First-principles data

* Cu (Fm-3m, cubic), interstitial He at the intrinsic stacking fault on (111): PBEsol on r²SCAN geometries (remark: not checked against measurements) E_seg at the most favorable fault site, negative for attraction to the fault -0.050 eV
* Ru (P63/mmc, hexagonal), Al on Ru's site at the I2 stacking fault on (0001): RPBE on r²SCAN geometries (remark: not checked against measurements; the reference site may not be converged) E_seg at the site nearest the fault plane, negative for binding -0.383 eV